Computed values

Calculations on a single adatom of Co on Ta(110) with one quarter of its top-layer sites taken by Pb with r²SCAN+rVV10 (remark: this method missed its lab check on metal adatoms; functionals disagree on its spin; the added element's arrangement is assumed; one such structure, met by chance) yield an adsorption energy from the free atom, once it has entered or rearranged the surface of -5.202 eV.